| Formula | Space group | Functional | Result |
|---|---|---|---|
| ordered GaP0.5As0.25Sb0.25 | Pm | PBE+D3(BJ) | volume 23.2 Å³/atom |
| lanthanum bismuth gallium oxide LaBiGa2O6 | P-3m1 | DFT (PBEsol) | hole mass (harmonic mean over directions) 2.323 m_e |